Simulation summary

Crystal  Space group  Case  Functional  Remark  Result
triclinic K4Fe(P3O9)2·4H2O  P-1  -  r2SCAN+U, from the elastic constants  -  longitudinal sound speed of a polycrystal 4.47 km/s; shear sound speed of a polycrystal 2.45 km/s; Debye temperature from the elastic constants 341 K
rhombohedral CaIn10O16  R3m  -  hybrid DFT (HSE06)  -  computed band gap with spin-orbit coupling 2.34 eV
rhombohedral Li3PrS3  R-3  -  DFT (r2SCAN)  4f moments left out  net moment 0.00 μB per atom
Sb2OSe2  C2/m  -  r2SCAN+rVV10  -  lattice thermal conductivity along a at 300 K by the Boltzmann equation in r2SCAN 0.90 W/(m K); lattice thermal conductivity along b at 300 K by the Boltzmann equation in r2SCAN 4.56 W/(m K); lattice thermal conductivity along c at 300 K by the Boltzmann equation in r2SCAN 1.04 W/(m K); free path beyond which half of the heat is carried at 300 K by the Boltzmann equation in r2SCAN 14.4 nm; mean lattice thermal conductivity with one isotope of each element at 300 K by the Boltzmann equation in r2SCAN 2.16 W/(m K); share of the heat-carrying phonons' scattering that is by four-phonon collisions at 300 K by the Boltzmann equation in r2SCAN 11.9 %
monoclinic La3Re2O10  C2/m  -  DFT (r2SCAN)  -  energy of formation -2.87 eV per atom
CrZrO4  C2/c  -  r2SCAN+U  -  shear modulus 98 GPa; Young's modulus 258 GPa
Sr3AsP2  P-62m  -  hybrid DFT (HSE06)  -  computed band gap 1.07 eV
orthorhombic Zr2PtSi2  Immm  -  DFT (r2SCAN)  -  mean ε2 of the transitions between bands from 800 to 2500 nm 26.3; mean absorption of a small sphere in water from 700 to 1350 nm 5.9 μm² per μm³; mean absorption of a small sphere in water from 400 to 700 nm 14.7 μm² per μm³
NaBa2O  Cmme  -  r2SCAN+rVV10, for the best-conducting or the mean polarisation  -  energy of the lowest plasmon for the best-conducting or the mean polarisation 3.09 eV
orthorhombic Ba3Al2P4  Pnma  -  HSEsol  -  electronic permittivity 7.73; lowest optical vibration at Γ 45 cm⁻¹; highest vibration at Γ, with the longitudinal shift 446 cm⁻¹
orthorhombic CaZn10Al2  Fmmm  -  DFT (r2SCAN)  -  bulk modulus 81 GPa
orthorhombic InGa2N3  Cmc2_1  -  strained cells' stresses (r2SCAN)  -  longitudinal modulus, as AMSET was given it 295 GPa
VWNi6  Pmm2  (010) surface  DFT (r2SCAN)  -  surface energy 2.82 J/m²
monoclinic ferric arsenate  -  -  DFT (r2SCAN)  -  bulk modulus 82 GPa
tetragonal TiW8  I4/mmm  -  DFT (r2SCAN)  -  bulk modulus 293 GPa
cubic Tl3VSe4  I-43m  -  r2SCAN+rVV10  -  density 7.02 g/cm³; energy above competing phases -52 meV/atom; cohesive energy 3.47 eV/atom